Computed values

According to PBEsol on HSE06 geometries, a substitutional Cr impurity at the B site (CrB) in boron nitride (space group #216) (charge -1, spin 2, about Cs symmetry, nucleus: B with 4 N at 1.50 to 1.59 Å, 2.59 Å from the atom with the most spin) (remark: the sign means little, as η is near 1) has a quadrupole coupling eQVzz/h of ¹¹B of -0.47 MHz. At the r2SCAN on HSE06 geometries level, the B–Cl complex (BSi–ClC) in 4H-silicon carbide (4H polytype, charge -1, spin 1/2, on the hexagonal site of C and the quasi-cubic site of Si, about C1 symmetry, nucleus: B with 3 C at 1.65 Å, part of the defect, 3.91 Å from the atom with the most spin) shows a quadrupole coupling eQVzz/h of ¹¹B of 3.89 MHz and a net spin on the atom (in its Voronoi cell) of 0.003 electrons.